Simulation summary

hexagonal AuCeGe (P6_3mc, no. 186) (-1.6% biaxial strain in the (11-20) plane) was studied in DFT (PBEsol), where its relative change in the (11-20) interplanar spacing equals 1.367 %. hexagonal GaIn2Mg3Ba3 (P-62m, no. 189) (+3% biaxial strain in the (11-20) plane) was studied in r2SCAN meta-GGA, where its relative change in the (11-20) interplanar spacing equals -2.769 %. rhombohedral Ni2Co3Pd2 (R3m, no. 160) (-2% biaxial strain in the (11-20) plane) was studied in DFT (PBEsol), where its relative change in the (11-20) interplanar spacing equals 1.714 %. Within HSE06 hybrid DFT, trigonal Cd3SnSTe3 (P3m1, no. 156) (-1.6% biaxial strain in the (11-20) plane) is found to have a relative change in the (11-20) interplanar spacing of 1.679 %. Na4LiI5 (R-3m) (-2% biaxial strain in the (11-20) plane) was studied in HSE06 hybrid DFT, where its relative change in the (11-20) interplanar spacing equals 1.809 %. Within r2SCAN meta-GGA, Ti3Al (P63/mmc) (-0.5% biaxial strain in the (11-20) plane) is found to have a relative change in the (11-20) interplanar spacing of 0.412 %. Ga3Al3P4N2 (P3m1) (-1.2% biaxial strain in the (11-20) plane) was studied in HSE06 hybrid DFT, where its relative change in the (11-20) interplanar spacing equals 0.828 %. wurtzite ZnTe (P63mc) (-3% biaxial strain in the (11-20) plane) was studied in HSE06 hybrid DFT, where its relative change in the (11-20) interplanar spacing equals 2.604 %.